Simulation summary

VASP (PBEsol, Makov-Payne) predicts that F (CN = 3) neighboring Ti in a polar HfO2 host with Δμ(O) set to −4.5 eV has a depth of the first electron of 1.49 eV, a relaxation energy of the first electron of 0.804 eV and a binding energy of 0.0773 eV.
VASP (PBEsol, Makov-Payne) predicts that Y2O3 containing an isolated gallium atom at chemical potential Δμ(O) = −2 eV has a depth of the first electron of 0.235 eV, an optical depth of the first electron of 1.38 eV, a correlation energy U of -0.564 eV and a binding energy of 0.000 eV.
VASP (HSE06 single points, Freysoldt) gives F on a threefold site next to Sn and Y in ZrO2 at a relative chemical potential Δμ(O) of −3 eV a depth of the first electron of 0.744 eV, a relaxation energy of the first electron of 1.14 eV, an optical depth of the first electron of 1.89 eV and a binding energy of 0.445 eV.